DFT results

With LAK on r²SCAN geometries, we obtain for a Zn atom (bonded to 4 O; 2.65 Å from the defect) at interstitial H (charge -1; as a hydroxyl; nearest metals Ga at 2.4 Å, Zn at 2.5 Å, Ga at 2.6 Å, Zn at 2.6 Å and Zn at 3.0 Å) in amorphous InGaZnO4 of low density (5.24 g/cm³) (remark: such values missed their lab check; a learned potential made the glass; metals trap two of the electrons, and in HSE06 such forms are almost never as stable as charge +1; includes a lasting rearrangement of the glass) a ⁶⁷Zn quadrupole coupling C_Q (eQV_zz/h) of -24.0 MHz.